Simulation summary

Within GFN1-xTB (tight binding), rutile-type ruthenium oxide (+2% isotropic strain within the (110) plane) is found to have an energy relative to the unstrained cell of 8.334 meV/atom and a mean in-plane stress, positive in tension of 6.108 GPa.
InGa5P3Sb3 (space group P3m1, trigonal) (-1% isotropic strain within the (11-20) plane) was studied in PET-MAD-S 1.6 (machine-learned potential), where its energy relative to the unstrained cell equals 1.983 meV/atom and its mean in-plane stress, positive in tension equals -1.253 GPa.
Within PBEsol, ordered Sn0.5Ge0.5O2 (space group Pmmm, orthorhombic) (+3% uniaxial strain parallel to [100]) is found to have an energy relative to the unstrained cell of 9.120 meV/atom and a uniaxial stress, positive in tension of 8.792 GPa.
Within r2SCAN+D3(BJ), wurtzite-derived Mg2PN3 (-0.5% uniaxial strain parallel to [001]) is found to have an energy relative to the unstrained cell of 0.131 meV/atom and a uniaxial stress, positive in tension of -0.791 GPa.
kotulskite (palladium monotelluride) (space group P6_3/mmc, hexagonal) (+1.2% uniaxial strain parallel to [1-100]) was studied in PET-OMat-S (machine-learned potential), where its energy relative to the unstrained cell equals 0.579 meV/atom and its uniaxial stress, positive in tension equals 0.721 GPa.
zinc indium selenide (space group P-42m, tetragonal) (ε_biax = +2% in the (001) plane, all other strains zero) was studied in PET-OMat-S (machine-learned potential), where its energy relative to the unstrained cell equals 5.156 meV/atom and its mean in-plane stress, positive in tension equals 1.415 GPa.
Within BEEF-vdW, Ge2N2O (space group Cmc2_1, orthorhombic) (+1% uniaxial strain parallel to [010]) is found to have an energy relative to the unstrained cell of 0.541 meV/atom and a uniaxial stress, positive in tension of 1.415 GPa.
Within GFN1-xTB (tight binding), wurtzite indium(III) arsenide (+0.8% uniaxial strain parallel to [0001]) is found to have an energy relative to the unstrained cell of 0.371 meV/atom and a uniaxial stress, positive in tension of 0.531 GPa.
Within r2SCAN, ZnO (space group F-43m) (+4.5% uniaxial strain along [001], other dimensions held) is found to have an energy relative to the unstrained cell of 13.16 meV/atom and a uniaxial stress, positive in tension of 7.691 GPa.
Bi4SOSe2Cl4 (space group Cm, monoclinic) (+4.5% uniaxial strain parallel to [001]) was studied in LDA, where its energy relative to the unstrained cell equals 4.353 meV/atom and its uniaxial stress, positive in tension equals 1.256 GPa.
ordered Sn0.5Ge0.5 (space group P3m1, trigonal) (-0.75% isotropic strain within the (11-20) plane) was studied in r2SCAN, where its energy relative to the unstrained cell equals 1.276 meV/atom and its mean in-plane stress, positive in tension equals -0.931 GPa.
wolframite-type gallium tantalate (space group P2/c, monoclinic) (+1% axial strain along [100] at fixed cross-section) was studied in MACE-MPA-0 (machine-learned potential), where its energy relative to the unstrained cell equals 1.017 meV/atom and its uniaxial stress, positive in tension equals 2.937 GPa.
CsZn4P3 (space group P4/mmm) (+1.2% uniaxial strain along [001]) was studied in MACE-MPA-0 (machine-learned potential), where its energy relative to the unstrained cell equals 0.315 meV/atom and its uniaxial stress, positive in tension equals 0.382 GPa.
Within MACE-MPA-0 (machine-learned potential), Mo2RuRh3Si2 (space group I4mm) (-2.4% uniaxial strain along [110]) is found to have an energy relative to the unstrained cell of 9.680 meV/atom and a uniaxial stress, positive in tension of -9.807 GPa.
Within r2SCAN, ordered Cd0.4Zn0.6S0.4Se0.6 (space group Imm2, orthorhombic) (+0.5% isotropic strain within the (001) plane) is found to have an energy relative to the unstrained cell of 0.241 meV/atom and a mean in-plane stress, positive in tension of 0.326 GPa.
Within r2SCAN+D3(BJ), GaAl2P2As (space group I-4m2, tetragonal) (+3% isotropic strain within the (001) plane) is found to have an energy relative to the unstrained cell of 15.16 meV/atom and a mean in-plane stress, positive in tension of 3.726 GPa.
ordered Ga0.2Al0.8As0.2Sb0.8 (space group R3m, rhombohedral) (-3% isotropic strain within the (0001) plane) was studied in PET-MAD-S 1.6 (machine-learned potential), where its energy relative to the unstrained cell equals 18.85 meV/atom and its mean in-plane stress, positive in tension equals -3.707 GPa.
Within r2SCAN+D3(BJ), CdHgZn2S4 (space group R3m) (-1.5% uniaxial strain along [11-20]) is found to have an energy relative to the unstrained cell of 0.963 meV/atom and a uniaxial stress, positive in tension of -0.933 GPa.
Ti6SeO5 (space group P-62m, hexagonal) (+2% isotropic strain within the (10-10) plane) was studied in CHGNet 0.3.0 (machine-learned potential), where its energy relative to the unstrained cell equals 5.365 meV/atom and its mean in-plane stress, positive in tension equals 4.140 GPa.
Within PET-OMat-S (machine-learned potential), γ-TeO2 (space group P212121) (+4.5% shear strain between [010] and [001]) is found to have an energy relative to the unstrained cell of 3.963 meV/atom and a shear stress of 1.637 GPa.
Within rVV10, PtPdSe4 (space group P2_1/c, monoclinic) (+3% isotropic strain within the (001) plane) is found to have an energy relative to the unstrained cell of 14.21 meV/atom and a mean in-plane stress, positive in tension of 2.998 GPa.
wurtzite cadmium(II) oxide (space group P6_3mc, hexagonal) (+4.5% isotropic strain within the (10-10) plane) was studied in r2SCAN, where its energy relative to the unstrained cell equals 14.84 meV/atom and its mean in-plane stress, positive in tension equals 3.531 GPa.
Zn4SeS2Te (space group Cm) (+3.6% uniaxial strain along [100], other dimensions held) was studied in Stillinger-Weber (force field), where its energy relative to the unstrained cell equals 11.34 meV/atom and its uniaxial stress, positive in tension equals 4.346 GPa.
Within PBEsol, ordered Ga0.5Al0.5As0.5Sb0.5 (space group Pmc2_1, orthorhombic) (+0.5% isotropic strain within the (100) plane) is found to have an energy relative to the unstrained cell of 0.512 meV/atom and a mean in-plane stress, positive in tension of 0.637 GPa.
BSi2As (space group I-42d) (+1% biaxial strain in the (100) plane, other dimensions held) was studied in MACE-MPA-0 (machine-learned potential), where its energy relative to the unstrained cell equals 1.723 meV/atom and its mean in-plane stress, positive in tension equals 1.667 GPa.
Sc2RuPt (space group P4/mmm, tetragonal) (+3% isotropic strain within the (100) plane) was studied in r2SCAN, where its energy relative to the unstrained cell equals 27.49 meV/atom and its mean in-plane stress, positive in tension equals 8.550 GPa.
Within r2SCAN, ordered Ba0.25Sr0.5Ca0.25O (space group Cmmm, orthorhombic) (-0.8% isotropic strain within the (001) plane) is found to have an energy relative to the unstrained cell of 1.251 meV/atom and a mean in-plane stress, positive in tension of -1.470 GPa.
zinc(II) sulfide (space group P3m1, trigonal) (-1% isotropic strain within the (11-20) plane) was studied in MACE-MPA-0 (machine-learned potential), where its energy relative to the unstrained cell equals 1.614 meV/atom and its mean in-plane stress, positive in tension equals -1.287 GPa.
Within BLYP, SnSSe (space group I4_1md, tetragonal) (+0.5% uniaxial strain parallel to [110]) is found to have an energy relative to the unstrained cell of 0.051 meV/atom and a uniaxial stress, positive in tension of 0.151 GPa.
Within PBEsol, AlBP2 (space group Pmn2_1, orthorhombic) (+2.4% axial strain along [001] at fixed cross-section) is found to have an energy relative to the unstrained cell of 6.025 meV/atom and a uniaxial stress, positive in tension of 5.139 GPa.
tetrataenite (NiFe) (+3.6% [001]/[100] shear strain) was studied in EAM (force field), where its energy relative to the unstrained cell equals 4.668 meV/atom and its shear stress equals 3.652 GPa.
Within MACE-MPA-0 (machine-learned potential), La6MnZnN2 (space group I4/mmm, tetragonal) (+2.4% isotropic strain within the (110) plane) is found to have an energy relative to the unstrained cell of 7.267 meV/atom and a mean in-plane stress, positive in tension of 1.934 GPa.